Calculated properties

amorphous InGaZnO₄ (a-InGaZnO₄), O atom (neighbours Ga at 1.82 Å (which has 4 O), Zn at 1.90 Å (4 O), Zn at 1.92 Å (3 O); 2.51 Å from the defect) at an O vacancy holding two H (charge +1; as two H on metals; the missing O was bonded to 3 In and 1 Zn; nearest metals Zn at 1.7 Å, In at 2.3 Å, In at 2.3 Å, In at 2.5 Å and Zn at 3.0 Å) by LAK on r2SCAN geometries (remark: a learned potential made the glass; the structure isn't a minimum in HSE06; this form is never the stable one in HSE06) -> s-orbital spin population in the atom's PAW sphere 0.003 electrons, p-projected spin density integrated over the atomic PAW sphere 0.056 electrons